DFT results

With rev-vdW-DF2, we obtain for the reaction SiIN(CH₃)₂* → N(CH₃)₂* + SiI* on Mo/Si-terminated tetragonal MoSi₂(110) a N-Si distance in the transition state (breaking bond) of 2.79 Å, a magnitude of the transition state's imaginary frequency (rigid slab) of 141 cm-1, a net Bader charge on the adsorbate in the transition state of -0.90 e and a zero-point correction to the forward barrier of -0.07 eV.